Hg$_2$ZnTe$_3$ (space group Imm2), (010) surface, 13.7 Å thick film / revPBE+D3(BJ) / E$_{vac}$ − E$_{CBM}$: 4.30 eV
rhombohedral Bi$_2$Se$_3$, 2D sheet, 2 layers thick / PBE+D3(BJ) / ionization energy: 5.57 eV
Y2Sc4AlInN8 (space group P-1) / MACE-MPA-0 (machine-learned potential) / shear modulus (VRH average): 117.3 GPa / Young's modulus E in the Hill approximation: 288.1 GPa / max. Γ phonon freq. (computed cell): 615.2 cm^-1 / mixing enthalpy with respect to C2/m YSc$_2$InN$_4$ and C2/m YSc$_2$AlN$_4$: 7.126 meV per atom / ν$_{VRH}$: 0.228 / speed of sound (longitudinal, polycrystalline): 7.984 km s⁻¹
NiCu$_3$ (space group Pmmm), (110) surface, 4.2 Å thick film / r2SCAN meta-GGA (remark: doubtful: it includes the strain energy of another functional's geometry) / surface energy γ: 1.72 J/m2